First-principles data

F-for-N substitution in amorphous HfO2 and amorphous SiO2 sandwiched between TiN(001) electrodes with 1.7 extra O per nm² (in the electrode's outer plane at interface 1 (with the amorphous HfO2), at a site bonded to 5 Ti, 8.6×10¹³ per cm²) was studied in DFT (PBEsol) (remark: one site in one model), where its qB(F), the net Bader charge equals -0.84 e. Within r2SCAN+rVV10, F on the Se site (FSe) in orthorhombic Sb2Se3 (at the 4c position, 3 × Sb at ⟨d⟩ = 2.87 Å) is found to have a net atomic charge of F from Bader analysis, defect charge state +1 of -0.77 e and a net atomic charge of F from Bader analysis, defect charge state -1 of -0.78 e.